Calculated properties

formula	system	functional	lowest Wiberg bond order from Ce to the ligand's phosphoryl O	highest Wiberg bond order from Ce to the ligand's phosphoryl O	WBO(Ce–OH)	lowest Ce–O(H2O) WBI	largest Ce–water Wiberg bond order
aqueous [Ce(C2H5O7P2)(OH)(H2O)5]⁻	square antiprismatic, doublet, ligand bound by 2 phosphoryl O, protonated at alcohol O and phosphoryl O; ligand, in any protonation state: 1-hydroxyethane-1,1-diphosphonate	ωB97M-V/SMD//B3LYP-D4 with no outer waters	0.49	0.52	0.55	0.15	0.29